DFT results

Formula; Space group; Case; Method; Remark; Result
B2 TiCo; No. 221; silver substituting for titanium, substituted fraction x = 1/16; DFT (PBEsol); -; "average DOS within approximately ±0.4 eV of the Fermi level 1.041 states/eV per atom; spin polarization near E_F 9.63 %; net spin magnetization integrated over the cell 7.319 Bohr magnetons; maximum local spin moment 0.693 Bohr magnetons"
Mg₄STe₃; No. 25; arsenic substituting for sulfur, substituted fraction x = 1/4; TASK; -; "net spin magnetization integrated over the cell 1 Bohr magnetons; maximum local spin moment 0.371 Bohr magnetons"
TaNb₃P₄; No. 8; neutral tantalum on the niobium site (site 2 of 3), 24-atom cell, chemical potentials of the pure elements; WC; doubtful: it includes the strain energy of another functional's geometry; energy of formation 0.16 eV
Hf₂Ti₂N₃(001) surface; No. 12; film 5.1 angstroms in thickness; SevenNet-0 (machine-learned potential); -; E_surf 1.52 J/m^2
SrCo₂Sb₂(101) surface; No. 139; film 8.0 angstroms in thickness; HISS; -; "average DOS within approximately ±0.2 eV of the Fermi level 0.348 states/eV per atom; spin polarization near E_F 50.82 %; maximum local spin moment 1.806 Bohr magnetons"
Nb2IrRh; P4/mmm; Ni substituting for Rh, 25% Ni; r²SCAN+SOC; -; average DOS within approximately ±0.4 eV of the Fermi level 0.786 states/eV per atom
Cu₂GeS₃; No. 8; ruthenium substituting for germanium, substituted fraction x = 1/5; DFT (LDA); -; average DOS within approximately ±0.4 eV of the Fermi level 0.215 states/eV per atom
TiMnPd₁₄; No. 123; neutral interstitial carbon, periodic cell with 32 atoms; DFT (r2SCAN); -; maximum host-atom displacement Δr_max 0.066 angstrom
AlB2-type HfB₂; No. 191; -; HSE03; -; average DOS within approximately ±0.2 eV of the Fermi level 0.091 states/eV per atom
Au₅AgGa; No. 123; neutral missing silver atom, periodic cell with 28 atoms; DFT (PBEsol); -; average DOS within approximately ±0.4 eV of the Fermi level 0.321 states/eV per atom
Ba2ZrTiO6; Fm-3m; In substituting for Ti, 1 in 4; DFT (r2SCAN); -; energy of substitution 7.15 eV
TlInAl₂Po₄; No. 97; -; hybrid DFT (HSE06); -; formation energy -0.35 eV per atom
In₂S; No. 166; neutral missing indium atom (3-fold site), periodic cell with 24 atoms; DFT (PBEsol); -; average DOS within approximately ±0.4 eV of the Fermi level 0.331 states/eV per atom
Ag₂CdSiS₃Se(010) surface; No. 8; film 7.8 angstroms in thickness; hybrid DFT (HSE06); -; calculated electronic band gap 2.48 eV
Mg₂Pb₂Se₃Te(010) surface; No. 1; film 4.2 angstroms in thickness; hybrid DFT (HSE06); -; ionization potential 5.61 eV
Y₂Au₄ZnGa₃; No. 115; neutral missing gold atom (site 3 of 3), 30-atom cell, chemical potentials of the pure elements; DFT (PBEsol); -; energy of formation 1.31 eV